Computed values

When the reaction In-O-H* + SiMe3(NMe2) → In-O-SiMe3* + HNMe2 (next cycle's ligand exchange; following O-H* + InMe3 → O-InMe2* + CH4 and then O-InMe2* + H2O → O-InMe(OH)* + CH4 and then O-InMe(OH)* + H2O → O-In(OH)2* + CH4; the grafted In is bonded to one O and one OH of the surface) on α-cristobalite SiO2(101) surface with 4.9 single silanol groups/nm² (1.63 nm² cell) is calculated with HSE06-D3(BJ)//r²SCAN+rVV10 (remark: not checked against measurements; the starting surface has a lower form), the E_ads before reaction (negative = bound) is -0.91 eV, the E_rxn (non-interacting reactants to non-interacting products) is -0.80 eV, the ΔE from infinitely separated reactants to infinitely separated products for the best of the sites tested is -0.96 eV, the ΔE (separated reactants → adsorbed products, before desorption) is -1.70 eV and the volatile by-product desorption energy is 0.90 eV.
When the etch step H(g) → H (on the site's neighbour Si), with the surface's Si-Si parted (the first reaction of H• near the Ge-Si back bond of (*Ge)(*Si)(*SiCl)GeCl) on Si0.5Ge0.5(100)-2×1 with one Cl saturating the dangling bond of each dimer atom (near the site: one Si that starts bonded to Si at 2.35, Si at 2.37, Si at 2.38 and Ge at 2.41 Å, 1.22 nm² cell) is calculated with RPBE//r²SCAN+rVV10 (remark: not checked against measurements; one random arrangement of the alloy), the E_ads of the reactant (negative if bound) is 0.06 eV and the reaction energy from separated reactants to product is -0.83 eV.
We ran RPBE//r²SCAN+rVV10 on the etch step ClF3(g) → ClF2 (on 1 Al and 1 O) + F (on 1 Al) (ClF3 breaking its Cl-F bond) on bare amorphous Al2O3 (1.11 nm² cell) (remark: not checked against measurements; one patch of a glass that a learned potential made) and found that its E_ads of the reactant (negative if bound) is -0.14 eV.
When the reaction Si-H* + Ti(NMe2)4 → Si-NMe2* + TiH(NMe2)3 (ligand's swap with surface hydrogen) on Si(100)-(2×1), with one H on each dimer atom (1.18 nm² cell) is calculated with r²SCAN+rVV10 (remark: not checked against measurements), the E_ads before reaction (negative = bound) is -0.67 eV, the E_rxn (non-interacting reactants to non-interacting products) is 0.47 eV, the ΔE (separated reactants → adsorbed products, before desorption) is -0.15 eV and the volatile by-product desorption energy is 0.62 eV.